Calculated properties

We ran PBEsol on HSE06 geometries on a Va_N-S_N pair in c-BN (charge +1, spin 1/2, about Cs symmetry, nucleus: N with 4 B at 1.54 to 1.56 Å, 3.15 Å from the atom with the most spin, mean of 2 alike) (remark: a lower, rearranged state exists) and found that its isotropic hyperfine parameter A_iso of ¹⁴N is 9.98 MHz, its ¹⁴N dipolar HFCC A_dip (A∥ = A_iso + 2A_dip) is 1.24 MHz, its e²Qq/h (¹⁴N) is -0.22 MHz and its Voronoi spin population of the atom is 0.021 electrons.
We ran r²SCAN ΔSCF on r²SCAN+rVV10 geometries on a Cl atom (bonded to Al of the surface) of the adsorbed product of the step WCl5 → WCl4* + Cl* on adsorbate-free Al (111) facet (at a coverage of 0.91/nm²) (remark: its lab check passed, but had no case like this; the product may have lower forms) and found that its Cl 2p3/2 binding energy (referenced to the Fermi level, calibrated to one measured line) is 197.99 eV.
We ran HSE06 on Sc on Hf's site next to Ta on Hf's site in HfO2 in Pca21 (in its lowest form at each charge) (remark: the supercell may bias an open shell's anisotropy; not checked against measurements) and found that its lowest principal value of the defect elastic dipole, q = -1, Fermi energy at the valence-band maximum (expansion positive) is -3.7 eV, its intermediate principal double-force moment of the defect (elastic dipole, positive = expansive), charge -1, Fermi level at the top of the valence band is 0.4 eV and its maximum eigenvalue of the elastic dipole tensor Pij for q = -1 and EF = E_VBM (positive = expansive) is 2.0 eV.
When cleavage along a (100) plane doped with Y at Mo sites in Mo in Im-3m (yttrium sheet concentration 2.52/nm², equivalent to 1 in every 4 primitive planar cells, neutral supercell, split at an interlayer distance of 1.58 Å) is calculated with RPBE on rescaled r²SCAN geometries (remark: not checked against measurements; may be of another magnetic state), the rigid ΔW_sep per Y atom (doped minus pure crystal) is -2.47 eV, the σ_max of the rigid traction–separation curve (estimated at the r²SCAN peak position) is 30.8 GPa and the relative change in peak traction compared with the pure crystal, estimated at the r2SCAN peak opening is -17.0 %.
We ran r2SCAN on Ni-for-Ru substitution at the Σ9 (221)[1-10] STGB of CsCl-type RuAl (on the most open Ru site of the GB, 1 solute/0.80 nm²) (remark: not checked against measurements) and found that its segregation energy relative to a substitutional site in bulk RuAl (negative = favorable segregation) is 0.46 eV.
We ran rev-vdW-DF2 on the reaction Al(C2H5)* + H* → Al* + C2H6* on Al-terminated D023-ZrAl3(110) (remark: this method missed its lab check) and found that its transition-state energy relative to the separately adsorbed reactants is 1.77 eV.
We ran rev-vdW-DF2 on Al(iPr-amd)Cl adsorbed on Al/Cu-terminated θ-CuAl2(101) (iPr-amd: N,N'-diisopropylacetamidinate) and found that its Bader charge on the adsorbate (net) is 0.29 e, its ΔΦ_ads at an area of 1.88 nm² per adsorbate is -0.72 eV and its largest harmonic frequency of the adsorbed species is 3061 cm^-1.
When Ir diffusion by exchange with a vacancy in ZrN in Fm-3m (Zr sublattice, paired with V_Zr, rich limits at the elemental references or the onset of spontaneous vacancy formation, other compounds not considered) is calculated with r2SCAN (remark: this method missed its lab check; diffusion in real samples may be far faster), the activation energy of diffusion with equilibrium vacancies, Zr-rich is 4.73 eV and the activation energy of diffusion with equilibrium vacancies, N-rich is 2.52 eV.
We ran transition-state theory on rev-vdW-DF2//r²SCAN+rVV10 on the etch step (*Ge)3GeF + HCl(g) → (*Ge)2GeClF + *GeH (HCl breaking the Ge-Ge back bond) on Ge(111):F with one F per top Ge (1.25 nm² supercell) (remark: r2SCAN+rVV10 missed its lab check on barriers) and found that its log10 of the reaction rate per free site (s⁻¹) from the gas at 1 Torr and 25 °C is -19.0, its log10 of the reaction rate per free site (s⁻¹) from the gas at 1 Torr and 250 °C is -9.7, its log10 of the reaction rate per free site (s⁻¹) from the gas at 1 Torr and 600 °C is -4.6 and its log10 k_ads→TS (s⁻¹) at 25 °C, adsorbed state as reactant is -11.2.
When a suspended 6-cation-layer-thick TiO2 membrane cut parallel to the (101) plane of anatase (I41/amd) (p(2×1), clean surfaces, 1 Sr on Ti sites plus 1 O vacancy per 39 Å², dopants one cation layer below the surface) is calculated with r²SCAN+rVV10 (remark: not checked against measurements), the solution energy (taking up rock-salt SrO and giving off rutile TiO2) is 0.903 eV per Sr and the Δ(E_vac,near − E_vac,far) on doping (faces near to and far from the dopants) is 0.28 eV.
We ran BEEF-vdW on rev-vdW-DF2 geometries on an ordered monolayer of the amine C10H6F17N (R-NH2 → RNH2*, R = 1H,1H,2H,2H-perfluorodecyl) on Ta(110) (clean surface) (packing density 3.26 molecules/nm², 1 per supercell) (remark: this kind of calculation missed its lab check; such changes were mostly too negative) and found that its ΔΦ is -1.19 eV.
We ran LAK on r²SCAN geometries on an O atom (bonded to 3 Ga; 3.31 Å from the defect) at interstitial H (charge +1; as a hydroxyl; nearest metals Ga at 2.5 Å, Ga at 2.6 Å, In at 2.7 Å, Ga at 3.2 Å and Ga at 3.4 Å) in amorphous In-Ga-O with In:Ga = 1:5 (remark: such values missed their lab check; a learned potential made the glass; includes a lasting rearrangement of the glass) and found that its ¹⁷O C_Q is 6.17 MHz.
We ran PBE0-D3(BJ)//ωB97X-D3(BJ) on the gas-phase ligand exchange Cu(iPr-amd) + SiH(CH3)3 → CuH + Si(CH3)3(N(C(CH3)(NCH(CH3)2))(CH(CH3)2)) (iPr-amd: N,N'-diisopropylacetamidinate) (remark: not checked against measurements; the saddle lies below the separated products) and found that its enthalpy of activation at 298 K (singlet pathway, from separated reactants) is -0.3 kJ/mol.
When substitutional H (Ru site, 2.2 Å deep) in Ru/Si-terminated RuSi(110) (CsCl prototype) (H relaxed to one side of the vacancy, including the energy of vacancy formation) is calculated with RPBE on rescaled rev-vdW-DF2 geometries (remark: the same calculation in rev-vdW-DF2 missed its lab check on pure metals), the replacement energy of Ru by H, with ½ H2(g) as the H source and solid Ru as the Ru reservoir is 2.57 eV and the segregation energy relative to the equivalent site 4.2 Å below the surface (negative if this site is favored) is -0.27 eV.
When Si on Ga's site with added H near the interface of Si3N4 on the polar faces of GaN (5.9 Å into the GaN from interface 1, the Ga face, (0001), of GaN against Si3N4) is calculated with HISS (remark: one site in one model; the passivant doesn't stay bonded at the defect; not checked against measurements), the energy required to remove the H atom to a free neutral atom at fixed defect charge +1 is -0.07 eV, the hydrogen binding energy referenced to the free atom (Fermi energy at the GaN valence-band maximum, positive if favourable) is 3.19 eV and the binding energy with respect to free atomic hydrogen for a mid-gap Fermi level in GaN (positive means favourable) is 1.16 eV.
When Mn_W in WO3 in P2_1/c is calculated with r²SCAN with HSE06 band edges (remark: this method missed its lab check on levels), the zero-phonon line for electron capture in charge state -1 is 1.80 eV, the lattice relaxation energy for electron capture by the -1 charge state is 1.08 eV, the mean energy of the phonons coupled to electron capture by a center of charge -1 is 75 meV, the lower bound to the Huang-Rhys S factor for electron capture at a centre in charge state -1 is 14.3, the classical ΔEb for nonradiative electron capture at charge -1 is 0.12 eV and the emission linewidth at 300 K for electron capture by the -1 charge state is 0.71 eV.
When the gas-phase reaction CrO2Cl2 + N2H4 → CrO2(NH2NH)Cl + HCl is calculated with PW6B95-D3(BJ)//ωB97X-D3(BJ) (remark: the same calculation in ωB97M-V missed its lab check on transition metals' reaction enthalpies), the reaction enthalpy ΔHr (298 K) is -9.0 kJ/mol.
When an O atom (bonded to 2 In, 1 Ga and 1 Zn; to 3 In and 1 Ga without the defect; 2.40 Å from the defect) at an O vacancy holding two H (charge +2; as one H on metal and a hydroxyl; the missing O was bonded to 2 Ga and 1 Zn; nearest metals Ga at 1.8 Å, Zn at 1.9 Å, Ga at 2.8 Å, Ga at 3.2 Å and In at 3.5 Å) in amorphous In-Ga-Zn-O (In:Ga:Zn = 10:1:1) is calculated with LAK on r²SCAN geometries (remark: such values missed their lab check; a learned potential made the glass; the sign means little, as η is near 1), the ¹⁷O C_Q is -1.78 MHz.
When an O atom (bonded to 4 Zn; 3.10 Å from the defect) at two interstitial H from a split H2 (charge 0; as one H on metal and a hydroxyl; the metals nearest to either H are Zn at 1.6 Å, Zn at 1.7 Å, In at 2.6 Å, Zn at 2.6 Å and In at 2.6 Å) in amorphous In-Zn-O with In:Zn = 2:1 is calculated with r2SCAN (remark: such values missed their lab check; a learned potential made the glass), the ¹⁷O C_Q is 2.54 MHz and the asymmetry parameter of the nuclear quadrupole interaction is 0.53.
When a Ge dangling bond (backed by two Ge and one Si) with added SH near the interface of SiO2 on relaxed Si0.25Ge0.75(001) (0.5 Å into the Si0.25Ge0.75 from interface 2) is calculated with r2SCAN (remark: one site in one model; one charge is only metastable; a lower structure may be missing; the passivant also bonds to other atoms; its rebonding leaves an atom further out short of a bond; its depth differs with its charge; the same calculation in HSE06 missed its lab check), the thermodynamic charge transition level ε(+2/+1) referenced to the Si0.25Ge0.75 valence band maximum is -0.38 eV and the thermodynamic charge transition level ε(+1/0) referenced to the Si0.25Ge0.75 valence band maximum is -1.36 eV.
When an O atom (bonded to 2 In and 1 Ga at 1.86 to 2.12 Å) in amorphous In-Ga-O with In:Ga = 2:1 (defect-free quenched configuration #7) is calculated with r2SCAN (remark: such values missed their lab check; a learned potential made the glass), the ¹⁷O C_Q is 4.24 MHz and the asymmetry parameter of the nuclear quadrupole interaction is 0.57.
We ran HSE06 on P_In point defect near the interface of a coherent In0.5Ga0.5As epilayer on InP(001) (distance into InP from interface 1: 1.0 Å, first coordination shell of 2 As and 2 P) (remark: one site in one model) and found that its M_tot (spin) for charge state 0 is 0.00 μB, its d(P–P), shortest bond of the P atom, q = 0 is 2.280 Å and its partial charge of the phosphorus atom from intrinsic atomic orbitals, charge state 0 is 0.15 e.
When the gas-phase dissociative ionization e⁻ + TeMe(NEt2) → TeMe⁺ + NEt2 + 2 e⁻ is calculated with B2GP-PLYP-D3(BJ)//ωB97X-D3(BJ) (remark: not checked against measurements), the thermochemical threshold Eth(0 K) is 9.99 eV.
We ran PBEsol on r²SCAN geometries on Rh diffusion by exchange with a vacancy in Ta2AlC in P6_3/mmc (replacing aluminum, with an aluminum-site vacancy as its partner) (remark: the same calculation in r2SCAN missed its lab check) and found that its diffusion activation energy at constant vacancy concentration is 0.87 eV.
When aqueous-phase Si–H scission of Si(OH)3-H by the NH2O⁻ ion (3 added explicit waters, c(etchant) = 1 mol/L, along the associative path) is calculated with ωB97M-V/C-PCM//B3LYP-D4 (remark: this method missed its lab check; the change with temperature is unreliable), the log10 of the per-bond transition state theory rate in s⁻¹ at 80 °C in 1 M etchant is 2.8.
When the recoil ejection of H from the surface of HCl-treated Si(110) (starting termination of one H per top Si, uptake of 2.4 HCl per nm²) (T = 0 K, cell area A = 1.25 nm², E_recoil = 4.033 eV, outward and ⊥ surface, outermost H bound to 1 surface Si, single trajectory) is calculated with r²SCAN molecular dynamics, the height of the H atom above its initial position at 2.03 fs is 0.53 Å, the height of the H atom above its initial position at 4.58 fs is 1.05 Å, the height of the H atom above its initial position at 8.29 fs is 1.55 Å and the height of the H atom above its initial position at 13.4 fs is 2.02 Å.
When an isolated slab with 6 metal-atom layers built from bulk ferroelectric Pca21 HfO2 in the (100) orientation (polar axis c, bare 1×2 supercell (51 Å²), 2 Dy_Hf and 1 V_O in the middle layers) is calculated with one-shot HSE06 on r²SCAN+rVV10 orbitals and geometries (remark: not checked against measurements; the doped film is only metastable; includes a rearrangement of a face), the doping energy per Dy atom, bixbyite Dy2O3 source and m-HfO2 sink is 0.678 eV per Dy.
When In vacancy at the P-type core of a perfect 60-degree dislocation in InP in F-43m (Burgers vector 1/2⟨110⟩, line along ⟨110⟩, glide plane (111), core structure: glide set, with a 5/7 ring and a single period, one defect per 16.7 Å of line) is calculated with r2SCAN (remark: a neighbour fills the vacancy at the core or in the bulk), the separation between the most favourable binding site and the centre of the dislocation core in charge state +1 is 2.1 Å and the percentage excess in Voronoi volume, in the pristine core, at its preferred site in charge state +1 is 0.7 %.
We ran r²SCAN+rVV10 on the reaction Ga-O + HCl → Ga-Cl + H-O of one molecule with one Ga-O bond in glassy Ga2O3 (at one 1.79 Å bond picked for a low transition state and for a low product, with the attacked Ga bonded to 4 O, and the leaving O to 2 Ga at an angle of 103° to the bond, in the product) (remark: a learned potential made the glass; other bonds change too; the molecule falls apart with no barrier; the attacked bond doesn't fully break) and found that its distance between the attacked Ga and the leaving O is 2.05 Å, its Ga–Cl distance (attacked atom to the molecule's Cl) is 2.29 Å, its Cl–H distance (Cl from the molecule, H the transferred atom) is 3.81 Å and its O···H distance (leaving atom to transferred atom) is 0.98 Å.
When V on In's site in wurtzite InN in P63mc (charge +2, no free-carrier scattering, 1e20 defects/cm³, 300 K, relaxation-time approximation) is calculated with r²SCAN + T-matrix and Boltzmann transport (remark: this method missed its lab check on dopants that give free carriers; the defect's scattering is probably a little low; the change in the bonds probably reaches beyond the atoms calculated), the phonon frequency f_50 at 50% of the accumulated κph is 1.6 THz and the phonon mean free path (MFP) at which cumulative κ reaches 50% of the total is 480 nm.
When Sn substituting for Ru in amorphous Ru72B28 (sample mean, one value per site) is calculated with RPBE on r²SCAN geometries (remark: not checked against measurements; a learned potential made the glass), the E_sub with μ_Sn and μ_Ru set to the bulk elements is 0.51 eV.
When TS1 in water for HF breaking the Si-O linkage of Si(CH3)F2-OSiH3 (cluster model for a low-k organosilicate dielectric) (3 further explicit waters, etchant at 1 mol/L, associative path; at this point: Si-F forms and 2 H transfers) is calculated with ωB97M-V/SMD//B3LYP-D4, the Si-O WBO (bond to leaving group) is 0.72, the partial charge on the central Si from IAO population analysis is 1.91 e, the leaving O atom charge (IAO) is -1.00 e and the Wiberg bond order (WBO) of the forming silicon–fluorine bond is 0.19.